formula  symmetry  case  method  E_vac − E_VBM [eV]
BaCa2P2  #164  (10-11) surface, film 14.5 angstroms in thickness  LDA  3.5